Calculated properties

Ca2MgAu (P4/mmm) | r2SCAN+SOC | atomic volume 27.1 Å3/atom
cubic PdIrSi (F-43m), neutral Ir-on-Si antisite (Ir_Si), cell size N_atoms = 48 | HSE06 hybrid DFT | density of states within about 0.4 eV of the Fermi energy 0.332 states/eV per atom
Ta7Mo (Pmmm), Nb substituting for Ta (site 4 of 5), 1 in 28 | DFT (PBEsol) | density of states within about 0.4 eV of the Fermi energy 1.149 states/eV per atom
monoclinic Sc4Sb2AsTe (P2/m), Co dopant on an As site (Co_As), 1-in-4 replacement | HSE06 hybrid DFT | substitution energy E_sub 4.76 eV
trigonal ZnAg2Y3Mg3 (P31m), neutral Zn-on-Ag antisite (Zn_Ag), cell size N_atoms = 27 | DFT (PBEsol) | density of states within about 0.4 eV of the Fermi energy 0.778 states/eV per atom
orthorhombic Sc5Sb4Se (Immm), neutral Se-on-Sb antisite (Se_Sb) (site 2 of 2), relative to the pure elements, supercell of 30 atoms | HSE06 hybrid DFT (remark: doubtful: it includes the strain energy of another functional's geometry) | formation enthalpy -1.12 eV
tetragonal VCa6O8 (I4/mmm) | OFR2 | spin polarization around the Fermi energy 99.97 % | maximum site-projected spin moment 0.967 μ_B
GaAl4N5 (I-4) | rev-vdW-DF2 | directionally averaged hole effective mass (harmonic mean) 0.636 mₑ
tetragonal AuZr8 (I4/mmm) | r2SCAN meta-GGA | atomic volume 22.3 Å3/atom
monoclinic Y4SbBi3 (P2/c), neutral Bi vacancy (V_Bi) (site 1 of 3), relative to the pure elements, supercell of 32 atoms | r2SCAN+D3(BJ)-ATM | formation enthalpy 3.29 eV
Sc2Rh5ZnB2 (P4/mbm), Ga substituting for B, 1 in 8 | r2SCAN+SOC | density of states within about 0.4 eV of the Fermi energy 0.359 states/eV per atom
SnSeTe (C2/m), (110) surface, 7.6 Å film | DFT (PBEsol) | density of states within about 0.2 eV of the Fermi energy 0.466 states/eV per atom